Calculated properties

AgSn2Se3 (Immm), (103) surface by r2SCAN+rVV10 → surface formation energy 0.4 J/m2
YRuB2 (Pnma), (101) surface by DFT-r2SCAN → surface formation energy 1.8 J/m2
Mn2FeGa3 (Cmce), (011) surface by DFT-r2SCAN → surface formation energy 1.6 J/m2
K2TeS2 (Cmc21), (221) surface by r2SCAN+rVV10 → surface formation energy 0.4 J/m2
B11 ZrAg, (001) surface by DFT-r2SCAN → surface formation energy 1.3 J/m2
orthorhombic Fe14CoSi (Cmmm), (001) surface by DFT-r2SCAN → surface formation energy 2.4 J/m2
orthorhombic BaPb (Cmcm), (010) surface by DFT-r2SCAN → surface formation energy 0.3 J/m2
tetragonal Hf4In5Al (P4/m), (100) surface by DFT-r2SCAN → surface formation energy 1.4 J/m2
GaC3NH12 (R3m), (12-32) surface by r2SCAN+rVV10 → surface formation energy 0.2 J/m2
gamma-FeO(OH) (Cmc21), (061) surface by r2SCAN+U → surface formation energy 0.7 J/m2; vs experiment: FeO(OH) (lepidocrocite (γ), Cmcm): mean surface energy 0.62 J/m² (surface enthalpy, unhydrated surface)
cubic ThRhCd2 (Fm-3m), (211) surface by DFT-r2SCAN (remark: perhaps lowered by a distortion) → surface formation energy 0.2 J/m2
orthorhombic Ag3Pb2Cl7 (Cmc2_1), (201) surface by r2SCAN+rVV10 (remark: perhaps lowered by a distortion) → surface formation energy 0.3 J/m2
Ag3SbTe3 (R3c), (10-11) surface by r2SCAN+rVV10 → surface formation energy 0.4 J/m2
tetragonal Th4AlGe (I422), (110) surface by r2SCAN+rVV10 → surface formation energy 1.6 J/m2
PbAs2O6 (P-31m), (10-12) surface by DFT-r2SCAN → surface formation energy 0.6 J/m2
CaIr2GaSi (P4/nmm), (102) surface by DFT-r2SCAN → surface formation energy 1.6 J/m2
monoclinic LaSiTe3 (P2_1/c), (110) surface by DFT-r2SCAN → surface formation energy 0.4 J/m2
NiRu3 (P63/mmc), (20-21) surface, no spin by DFT-r2SCAN → surface formation energy 2.8 J/m2
tetragonal VPd6Al (P4/mmm), (113) surface by DFT-PBEsol → surface formation energy 1.9 J/m2
tetragonal In4SnSe8 (P-4), (110) surface by r2SCAN+rVV10 (remark: may be polar) → surface formation energy 0.6 J/m2
GaCrO3 (C2/c), (110) surface by r2SCAN+U → surface formation energy 1.4 J/m2
TiP-type HfP (P63/mmc), (10-10) surface by DFT-r2SCAN → surface formation energy 1.4 J/m2
cubic Mg5Pd10Si16 (F-43m), (111) surface by DFT-r2SCAN → surface formation energy 1.1 J/m2
orthorhombic SrCuScS3 (Cmcm), (001) surface by DFT-r2SCAN → surface formation energy 0.7 J/m2